First-principles data

[RPBE//rev-vdW-DF2] the reaction Rh(C2H4)(Cp)* → Rh(C2H4)* + (Cp)* on Al/Rh-terminated RhAl(110) (remark: this method puts whole depositions too far uphill): ΔE_rxn (species adsorbed separately) = -0.19 eV
[r2SCAN+rVV10//rev-vdW-DF2] reaction CH3O* → CH3* + O* on Si-terminated ZrSi2(021) (axes c < a < b) (remark: not checked against measurements): ΔE_rxn (species adsorbed separately) = -1.42 eV
[rev-vdW-DF2//r2SCAN+rVV10] bare Ru(0001) slab, reaction Ru(dmbd)(CO)3 → Ru(dmbd)(CO)2* + CO* (Ru(dmbd)(CO)3 = tricarbonyl(2,3-dimethylbutadiene)ruthenium), simulation cell cross-section 1.01 nm² (remark: not checked against measurements): ΔE_r for forming the adsorbed products from the non-interacting reactants, with the surface annealed = -3.95 eV
[optB88-vdW//rev-vdW-DF2] reaction CHCHCHCHCHO* + O* → CHCCHCHCHO* + OH* on the Mo(110) surface (remark: not checked against measurements): ΔE_rxn (species adsorbed separately) = 0.46 eV
[optB88-vdW//rev-vdW-DF2] reaction CHC* → CH* + C* on Si-terminated hexagonal MoSi2(10-11) (remark: not checked against measurements): ΔE_rxn (species adsorbed separately) = 0.30 eV
[r2SCAN+rVV10//rev-vdW-DF2] the reaction CuO(dmap)* → Cu(dmap)* + O* on Cu(111), dmap: 1-dimethylamino-2-propoxide (remark: this method puts whole depositions too far uphill): ΔE_rxn (species adsorbed separately) = 0.22 eV
[r2SCAN+rVV10//rev-vdW-DF2] reaction TaCp(CO)2* → Ta(CO)2* + (Cp)* on Al-terminated Al3Ta(110) (remark: this method puts whole depositions too far uphill): ΔE_rxn (species adsorbed separately) = 1.52 eV
[r2SCAN+rVV10//rev-vdW-DF2] the reaction CH2NH2* → CH2* + NH2* on Rh(111) (remark: not checked against measurements; the slab's lower magnetic state isn't used): ΔE_rxn (species adsorbed separately) = -0.06 eV
[rev-vdW-DF2//r2SCAN+rVV10] clean (100) surface of TiN, reaction MoCl5 → MoCl4* + Cl* at a full inhibitor layer of butylamine (bound by BuNH2 → C4H10N* + ½ H2; 5.6 per nm²), simulation cell cross-section 1.78 nm² (remark: not checked against measurements; a product has no bond to the surface, and might desorb): reaction energy to the adsorbed products, relative to the separated reactants = -1.39 eV
[r2SCAN+rVV10//rev-vdW-DF2] cyclo[C(CH2CH3)(SiI3)CHCHCHCH]* → cyclo[C(CH2CH3)(SiI2)CHCHCHCH]* + I* on Ni/Si-terminated NiSi(111) (remark: not checked against measurements): ΔE_rxn (species adsorbed separately) = -1.95 eV
[r2SCAN+rVV10] HfO2(-111) (monoclinic, hydroxylated, terminal OH 2.3/nm², bridging OH 2.3/nm²), reaction O-H* + Hf(NMe2)4 → O-Hf(NMe2)3* + HNMe2 (Hf(NMe2)4 = tetrakis(dimethylamido)hafnium), simulation cell cross-section 1.31 nm² (remark: not checked against measurements): reaction energy to the adsorbed products, relative to the separated reactants = -3.17 eV, ΔE_rxn (separated reactants → separated products) = -2.72 eV, gaseous product desorption energy = 0.45 eV
[r2SCAN+rVV10//rev-vdW-DF2] SiClCH3(ads) → CH3(ads) + SiCl(ads) on Ir(111) (remark: not checked against measurements): ΔE_rxn (species adsorbed separately) = -0.03 eV
[optB88-vdW//r2SCAN+rVV10] non-crystalline SiO2 with 4.1 surface OH groups per square nanometer, reaction [C2F3O2]* + MoO2Cl2 → Cl* + [C2F3O2]MoO2Cl at a full inhibitor layer of CF3COOH (bound by CF3COOH + OH* → C2O2F3* + H2O; 3.4 per nm²), less one molecule per cell,, simulation cell cross-section 1.45 nm² (remark: not checked against measurements; one patch of a glass that a learned potential made; the slab has a lower form): reaction energy to the adsorbed products, relative to the separated reactants = -0.05 eV, ΔE_rxn (separated reactants → separated products) = 0.62 eV
[rev-vdW-DF2//r2SCAN+rVV10] non-crystalline TiO2 with 4.1 surface OH groups per square nanometer, reaction [C5H7O2]* + HfCl4 → Cl* + [C5H7O2]HfCl3* at a full inhibitor layer of acetylacetone (enol) (bound by Hacac + OH* → C5H7O2* + H2O; 2.0 per nm²), less one molecule per cell,, simulation cell cross-section 1.46 nm² (remark: not checked against measurements; one patch of a glass that a learned potential made): reaction energy to the adsorbed products, relative to the separated reactants = -0.91 eV
[optB88-vdW//rev-vdW-DF2] reaction of adsorbed SiH4 with adsorbed I to form adsorbed SiH3 and adsorbed HI on the Si-terminated (10-12) facet of TaSi2 (remark: not checked against measurements; the surface itself rearranges): ΔE_rxn (species adsorbed separately) = 1.12 eV
[rev-vdW-DF2] dissociation of adsorbed CH3C(N)NH into adsorbed CH3C(N)N and H on Co(0001) (remark: not checked against measurements): ΔE_rxn (species adsorbed separately) = -0.01 eV
[optB88-vdW//r2SCAN+rVV10] Si(100)-(2×1), with one H on each dimer atom, carrying the product of MoO2Br2 → MoOBr2(H)* + O* (with what it took from the surface in brackets), reaction MoHOBr2* + H2 → MoH2Br2(OH)*, simulation cell cross-section 1.18 nm² (remark: not checked against measurements): reaction energy to the adsorbed products, relative to the separated reactants = 0.65 eV
[rev-vdW-DF2 on r2SCAN+rVV10 geometries] Al2O3 in the amorphous state, reaction Al-O + NH3 → Al-NH2 + H-O of one molecule with one Al-O bond, single typical site: bond length 1.82 Å, Al under attack with 5 O neighbors, departing O with 3 Al neighbors and angles to the bond of 118° and 132° (remark: the same calculation in r2SCAN+rVV10 missed its lab check on reaction energies; a learned potential made the glass; other bonds change too; the search is unsure in glasses with a metal; the attacked bond doesn't fully break): energy of the product minus that of the free molecule plus the empty glass = 2.12 eV
[rev-vdW-DF2] the reaction SiHI* → SiI* + H* on Si/Ti-terminated C54-TiSi2(131) (axes a < b < c) (remark: not checked against measurements; the surface itself rearranges): ΔE_rxn (species adsorbed separately) = 0.64 eV
[PBE0-D3(BJ) on r2SCAN+rVV10 geometries] a-SiOC (9 at.% C, H-free, Si42C10O64 supercell), reaction Si-O + H2 → Si-H + H-O of one molecule with one Si-O bond, lowest located in a site search for this bond type (remark: the same calculation in r2SCAN+rVV10 missed its lab check on reaction energies; the glass is a bond-switching model): energy of the product minus that of the free molecule plus the empty glass = -0.67 eV
[optB88-vdW//rev-vdW-DF2] dehydrogenation of HCOOH* to HCOO* by adsorbed N,N'-dimethylacetamidinate to form the adsorbed amidine on Ni(111), HMe-amd: N,N'-dimethylacetamidine, Me-amd: N,N'-dimethylacetamidinate (remark: not checked against measurements): ΔE_rxn (species adsorbed separately) = -0.44 eV
[RPBE//rev-vdW-DF2] the reaction CCCC* → CCC* + C* on Ru/Si-terminated CsCl-type RuSi(110) (remark: not checked against measurements; the surface itself rearranges): ΔE_rxn (species adsorbed separately) = 0.35 eV
[HSE06-D3(BJ)//r2SCAN+rVV10] bare monoclinic ZrO2(-111), ligand transfer O* + NbCl5 → O-NbCl4* + Cl*, which hands Cl to a top Zr atom (originally bonded to 6 O), 1.33 nm² cell (remark: not checked against measurements; the ligand ends on another atom): energy of reaction at the most stable site found, referenced to the separated reactants = -4.30 eV
[rev-vdW-DF2] SiCl2CH3(ads) → SiClCH3(ads) + Cl(ads) on Si-terminated Mo3Si(110) (remark: not checked against measurements): ΔE_rxn (species adsorbed separately) = 0.02 eV